DFT results

CoSm2BaO5 [Immm], (013) facet, CoO-terminated, with O beneath, from the bulk band edges by r²SCAN+U (remark: 4f levels left out) -> CBM depth below vacuum 2.06 eV
Pt2CaSr7O12 [R32], (02-21) facet, O-terminated, with Sr2O (out of Sr2O2) and O beneath, from the bulk band edges by HSE06 -> CBM depth below vacuum 0.64 eV